DFT results

- MgF2(110) slab, top Mg atom (originally bonded to 5 F) carrying 1 PMe3, 1.58 nm² cell: r2SCAN+rVV10 atoms-in-molecules (AIM) Bader charge of Mg 1.77 e, total Bader charge of the ligands 0.07 e, outward relaxation of the Mg atom 0.15 Å, shortest Mg–surface bond length 2.00 Å, residual coordination number of the Mg atom to the surface 5
- MgCl2(10-14) slab, top Mg atom (originally bonded to 5 Cl) carrying 2 Br (the surface has 2 Cl fewer), 1.56 nm² cell: r2SCAN+rVV10 atoms-in-molecules (AIM) Bader charge of Mg 1.72 e, total Bader charge of the ligands -1.67 e, outward relaxation of the Mg atom 0.05 Å, shortest Mg–surface bond length 2.45 Å, residual coordination number of the Mg atom to the surface 3